Calculated properties

Crystal	Symmetry	Case	Method	Remark	Result
HfZrTa2Ge2	I4mm	-	PBEsol	-	lowest optical phonon at the zone centre (negative if imaginary) 99.55 cm⁻¹
AlInSi2S6	Cm	-	r²SCAN+D3(BJ)	doubtful: the cell and its end members may not have kept one structure	energy of mixing from InSiS3 and AlSiS3 in the C2/m structure -8.772 meV/atom
AlB3As4	R3m	with the lattice vectors of AlB3P4	r2SCAN	-	density of states within about 0.2 eV of the Fermi level 0.087 states/eV per atom
CaZnGe	P63mc	at 0.5 GPa	SG4	-	volume 19.9 Å³/atom
ZrS2	P2_1/m	-	AM05	-	volume 19.8 Å³/atom
TiZnIn2	P4/mmm	with the lattice vectors of ScZnIn2	r2SCAN	-	phonon-limited resistivity at 300 K 15.8 μΩ cm
GeMoTe3	R-3	-	r²SCAN+rVV10	-	volume 29.2 Å³/atom
CaPdGa2Si	I4mm	-	HSE06	-	density of states within about 0.2 eV of the Fermi level 0.203 states/eV per atom